Calculated properties

rock-salt phase of Al0.75Sc0.25N containing 4.17 at.% Mg (cation basis) and 4.17 at.% O (anion basis), cell and ions relaxed to zero stress, single Al34Sc12Mg2N46O2 SQS cell / r2SCAN+rVV10 / effective coordination of Al atoms 5.8 / average bond length lav of Al 2.055 Å / effective coordination of Sc atoms 5.9 / average bond length lav of Sc 2.151 Å / effective coordination of Mg atoms 5.9 / average bond length lav of Mg 2.122 Å
In-Ga-Zn oxide (amorphous, 2:1:3 metal atomic ratio), Zn atom (bonded to 4 O; 3.46 Å from the defect) at an O vacancy holding one H (charge +1; as H on metal; the missing O was bonded to 1 In and 2 Zn; nearest metals Zn at 2.0 Å, Zn at 2.2 Å, In at 2.5 Å, Zn at 3.0 Å and In at 3.1 Å) / LAK on r2SCAN geometries (remark: such values missed their lab check; a learned potential made the glass) / ⁶⁷Zn quadrupolar coupling constant C_Q -26.3 MHz
the reaction CH2CH* → CH2* + CH* on Al-terminated Al3Ti(110) / r2SCAN+rVV10//rev-vdW-DF2 (remark: not checked against measurements) / reaction energy at infinite separation of the adsorbed species -0.15 eV
gaseous InF3(thf), name: trifluoro(tetrahydrofuran)indium / r2SCAN-D4//ωB97X-D3(BJ) (remark: not checked against measurements) / vertical ionization energy 10.72 eV / adiabatic ionization energy (rearranged cation) 9.45 eV / vertical EA 0.30 eV / EA (adiabatic, anion made up of loosely associated fragments) 1.63 eV / negative-ion vertical detachment energy (ion made up of loosely held fragments) 3.80 eV
aqueous SiH3-F + OH⁻ reaction (Si-F bond broken), associative attack at 1 molar etchant, with 3 more water molecules included explicitly / DLPNO-CCSD(T)/CBS//B3LYP-D4 plus ωB97M-V/SMD solvation (remark: this method missed its lab check; rough, as its top isn't a saddle) / overall free-energy barrier ΔG‡ (25 °C, largest climb from the reactants or any earlier minimum) 32.0 kJ/mol / log10 of the per-bond transition state theory rate in s⁻¹ at 25 °C in 1 M etchant 7.2
Ta [P42/mnm], substitutional silicon atom, most favorable crystallographically distinct site / optB86b-vdW on r2SCAN geometries (remark: not checked against measurements) / solution energy of Si relative to bulk Si -1.30 eV
quartz (SiO2) [P3221], oxygen self-interstitial, net spin moment: 1 μB for charge +1, 0 μB for charge 0, metastable defect configuration for charge +1 / r2SCAN meta-GGA / mass-weighted structural difference ΔQ = (Σ mi ΔR_i²)^½ between charge states +1 and 0 2.92 amu^½ Å / largest single-atom relaxation between charge states +1 and 0 0.36 Å
amorphous In-Ga-Zn oxide (In:Ga:Zn = 4:1:1), H on metal at interstitial H (charge -1) / r2SCAN meta-GGA (remark: such values missed their lab check, which had only other elements; a learned potential made the glass; some sites aren't minima in HSE06; some sites include a lasting rearrangement of the glass; most sites probably have a lower form) / size of the quadrupole coupling C_Q of ²H (mean over the 4 sites where it's bonded to 1 In and 1 Zn) 0.060 MHz
reaction Rh(Cp)* + H* → Rh* + CpH* on Al/Rh-terminated RhAl(110) / optB88-vdW//rev-vdW-DF2 (remark: the same calculation in rev-vdW-DF2 missed its lab check; the saddle has no imaginary mode on a rigid slab; the saddle is only one stage's, and another may be higher; DFT didn't follow the whole path) / barrier height from the separately adsorbed reactants 1.76 eV
dissociative attachment of a free electron to CHBrI2 (gas phase, products CBrI2⁻ and H) / ωB97M-V//ωB97X-D3(BJ) (remark: not checked against measurements) / thermochemical onset at 0 K 1.58 eV
TiSi2 (Strukturbericht C54), (131) twin boundary, Ru on Ti site, one solute atom per 0.73 nm², substituted for Ti lying 1.0 Å from the boundary plane, a and c taken as the shortest and longest axes / r2SCAN meta-GGA (remark: not checked against measurements) / bulk-to-segregation-site energy difference for the solute, substitutional in bulk TiSi2 as reference (negative = exothermic segregation) -0.26 eV
Cu(acac)2 adsorbed on Al-terminated θ-CuAl2(001) precovered with 2.7 CH3CH(CH2)CH3 per nm², 1.83 nm² cell, acac: acetylacetonate / r2SCAN+rVV10//rev-vdW-DF2 (remark: the same calculation in rev-vdW-DF2 missed its lab check on clean surfaces; the surface itself rearranges; it may split as it lands; the search may have missed a lower arrangement of the layer) / Ead (negative = bound) -4.20 eV